Calculated properties

ordered NbW0.5Mo0.5S4 (No. 8), -3% axial strain in the [001] direction
functional: PBE+D3(BJ)
remark: doubtful
DOS near EF (about ±0.4 eV): 0.445 states/eV per atom

Co3 Pt1 Rh1 (No. 160), (0001) in-plane biaxial strain of -0.8%
functional: DFT-LDA
total magnetic moment per atom: 1.1 μ_B/atom

ordered ZnS0.5Se0.5 (No. 156), (0001) in-plane biaxial strain of +1.6%
functional: PET-OMat-S (machine-learned potential)
volume per atom: 22 Å3/atom

MnFe2Pt4Co5 (Pmmm)
functional: DFT (PBEsol)
crystallographic density Dx: 13.89 g cm⁻³
⟨dNN⟩: 2.541 Å
length of lattice vector a: 3.653 Å
cell parameter along the b axis: 3.695 Å
unit-cell parameter c: 11.00 Å
average of the 12 shortest interatomic distances from the Co site: 2.586 Å